Simulation summary

r2SCAN run on La₂ThH₆ [I4/mmm] finished: atomic volume = 14.6 Å³/atom